DFT results

| compound | symmetry | system | theory | result |
|---|---|---|---|---|
| La3Bi2S | P-3m1 | (11-20) surface, 4.5 Å film | r2SCAN | average nearest-neighbor distance ⟨dNN⟩ 2.964 Å; separation of the film's two opposite outermost atomic planes 2.870 Å; shortest interatomic distance 2.766 Å |
| La2TaN3O | Immm | (100) face, 7.9-Å-thick slab | HSE06 | average nearest-neighbor distance ⟨dNN⟩ 2.134 Å; separation of the film's two opposite outermost atomic planes 6.427 Å; shortest interatomic distance 1.963 Å |
| tellurium | P212121 | (010) face, 17.0-Å-thick slab | PBEsol | average nearest-neighbor distance ⟨dNN⟩ 2.808 Å; separation of the film's two opposite outermost atomic planes 15.32 Å; shortest interatomic distance 2.751 Å |
| Y2Ni2Ga | Immm | (100) face, 4.1-Å-thick slab | r2SCAN | average nearest-neighbor distance ⟨dNN⟩ 2.488 Å; separation of the film's two opposite outermost atomic planes 2.584 Å; shortest interatomic distance 2.272 Å |
| FeCoHfSi2 | I-4m2 | (100) face, 5.6-Å-thick slab | r2SCAN | average nearest-neighbor distance ⟨dNN⟩ 2.314 Å; separation of the film's two opposite outermost atomic planes 4.007 Å; shortest interatomic distance 2.153 Å |
| NiGeO3 | R-3 | (11-20) face, 9.9-Å-thick slab | HSE06 | average nearest-neighbor distance ⟨dNN⟩ 1.858 Å; separation of the film's two opposite outermost atomic planes 9.470 Å; shortest interatomic distance 1.722 Å |
| La3GeS2 | Immm | (001) face, 6.3-Å-thick slab | r2SCAN | average nearest-neighbor distance ⟨dNN⟩ 2.959 Å; separation of the film's two opposite outermost atomic planes 4.112 Å; shortest interatomic distance 2.945 Å |
| SrIn2P2 | R-3m | (11-20) face, 4.1-Å-thick slab | r2SCAN | average nearest-neighbor distance ⟨dNN⟩ 2.595 Å; separation of the film's two opposite outermost atomic planes 2.043 Å; shortest interatomic distance 2.497 Å |
| YNi4ZnSn2 | R-3m | (11-20) surface, 4.2 Å film | r2SCAN | average nearest-neighbor distance ⟨dNN⟩ 2.486 Å; separation of the film's two opposite outermost atomic planes 2.673 Å; shortest interatomic distance 2.354 Å |
| MgLaPd4In2 | R-3m | (11-20) face, 11.3-Å-thick slab | r2SCAN | average nearest-neighbor distance ⟨dNN⟩ 2.736 Å; separation of the film's two opposite outermost atomic planes 9.278 Å; shortest interatomic distance 2.616 Å |
| Sr2CuWO6 | I4/m | (100) surface, 8.0 Å film | r2SCAN | average nearest-neighbor distance ⟨dNN⟩ 1.974 Å; separation of the film's two opposite outermost atomic planes 8.098 Å; shortest interatomic distance 1.756 Å |
| Nb3In | P4/mmm | (110) face, 9.6-Å-thick slab | r2SCAN | average nearest-neighbor distance ⟨dNN⟩ 2.774 Å; separation of the film's two opposite outermost atomic planes 7.997 Å; shortest interatomic distance 2.701 Å |
| PdAg4Zn5 | P4/mmm | (110) face, 8.8-Å-thick slab | r2SCAN | average nearest-neighbor distance ⟨dNN⟩ 2.643 Å; separation of the film's two opposite outermost atomic planes 7.355 Å; shortest interatomic distance 2.529 Å |
| LaPbO2Cl | P21/m | (010) face, 8.2-Å-thick slab | HSE06 | average nearest-neighbor distance ⟨dNN⟩ 2.395 Å; separation of the film's two opposite outermost atomic planes 6.381 Å; shortest interatomic distance 2.216 Å |
| NiAl5 | P-3m1 | (11-20) face, 4.2-Å-thick slab | r2SCAN | average nearest-neighbor distance ⟨dNN⟩ 2.604 Å; separation of the film's two opposite outermost atomic planes 2.828 Å; shortest interatomic distance 2.376 Å |
| La5PtZn4 | P4/mmm | (101) face, 14.5-Å-thick slab | r2SCAN | average nearest-neighbor distance ⟨dNN⟩ 2.996 Å; separation of the film's two opposite outermost atomic planes 13.81 Å; shortest interatomic distance 2.686 Å |
| YCuBi2 | P4/nmm | (100) surface, 6.7 Å film | r2SCAN | average nearest-neighbor distance ⟨dNN⟩ 2.889 Å; separation of the film's two opposite outermost atomic planes 5.124 Å; shortest interatomic distance 2.630 Å |
| BiSbSeTe2 | R3m | sheet, number of layers: 2 | rev-vdW-DF2 | average nearest-neighbor distance ⟨dNN⟩ 3.000 Å; separation of the outermost nuclei along the surface normal 17.16 Å; mean layer spacing 9.615 Å |
| HfPt2Se3Te3 | Cm | sheet, 2 layers | r2SCAN+D3(BJ) | average nearest-neighbor distance ⟨dNN⟩ 2.614 Å; separation of the outermost nuclei along the surface normal 9.596 Å; mean layer spacing 6.180 Å |
| Y3Ru2Ni | P4/mmm | (110) surface, 9.5 Å film | r2SCAN | average nearest-neighbor distance ⟨dNN⟩ 2.807 Å; separation of the film's two opposite outermost atomic planes 7.280 Å; shortest interatomic distance 2.745 Å |
| SrPtCuAs2 | P4/nmm | (100) surface, 6.5 Å film | r2SCAN | average nearest-neighbor distance ⟨dNN⟩ 2.598 Å; separation of the film's two opposite outermost atomic planes 4.967 Å; shortest interatomic distance 2.410 Å |
| NaGdSe2 | R-3m | (11-20) face, 4.1-Å-thick slab | PBEsol | average nearest-neighbor distance ⟨dNN⟩ 2.739 Å; separation of the film's two opposite outermost atomic planes 2.312 Å; shortest interatomic distance 2.696 Å |
| WPt8 | I4/mmm | (001) surface, 3.9 Å film | r2SCAN | average nearest-neighbor distance ⟨dNN⟩ 2.571 Å; separation of the film's two opposite outermost atomic planes 2.503 Å; shortest interatomic distance 2.565 Å |
| molybdenum ditelluride | P-6m2 | sheet, number of layers: 4 | r2SCAN+rVV10 | average nearest-neighbor distance ⟨dNN⟩ 2.720 Å; separation of the outermost nuclei along the surface normal 27.15 Å; mean layer spacing 7.853 Å |
| RuCoNiAl | I-4m2 | (100) face, 5.4-Å-thick slab | PBEsol | average nearest-neighbor distance ⟨dNN⟩ 2.488 Å; separation of the film's two opposite outermost atomic planes 3.650 Å; shortest interatomic distance 2.460 Å |
| LaIn3Bi2 | C2/c | (001) face, 13.8-Å-thick slab | r2SCAN | average nearest-neighbor distance ⟨dNN⟩ 3.120 Å; separation of the film's two opposite outermost atomic planes 12.08 Å; shortest interatomic distance 2.986 Å |
| MoReS3Se | P2/m | sheet, number of layers: 4 | r2SCAN+D3(BJ) | average nearest-neighbor distance ⟨dNN⟩ 2.399 Å; separation of the outermost nuclei along the surface normal 21.89 Å; mean layer spacing 6.223 Å |
| CeRh2Sn2 | P4/nmm | (100) face, 4.4-Å-thick slab | PBEsol | average nearest-neighbor distance ⟨dNN⟩ 2.717 Å; separation of the film's two opposite outermost atomic planes 3.323 Å; shortest interatomic distance 2.695 Å |
| Y2Pt3Cu | P63/mmc | (10-10) surface, 9.4 Å film | r2SCAN | average nearest-neighbor distance ⟨dNN⟩ 2.716 Å; separation of the film's two opposite outermost atomic planes 8.017 Å; shortest interatomic distance 2.576 Å |
| Mg2LaAu4Zn | R-3m | (10-10) face, 3.9-Å-thick slab | r2SCAN | average nearest-neighbor distance ⟨dNN⟩ 2.706 Å; separation of the film's two opposite outermost atomic planes 3.506 Å; shortest interatomic distance 2.628 Å |
| ScHfZn2 | - | (110) film, thickness ~9 Å, Ag replacing the outermost Hf atoms | PBEsol | average nearest-neighbor distance ⟨dNN⟩ 2.729 Å; separation of the outermost nuclei along the surface normal 6.827 Å; distance from a substituted site to the nearest host atom in the film 2.676 Å |
| Zr5Ag | P4/mmm | (101) face, 9.2-Å-thick slab | r2SCAN | average nearest-neighbor distance ⟨dNN⟩ 3.041 Å; separation of the film's two opposite outermost atomic planes 8.079 Å; shortest interatomic distance 2.994 Å |